DFT results

Formula; Symmetry; Case; Theory; Density of states within about 0.4 eV of the Fermi energy [states/eV per atom]
Nb5SiAs2; C2/c, no. 15; neutral interstitial hydrogen atom, periodic cell with 32 atoms; SOGGA; 0.543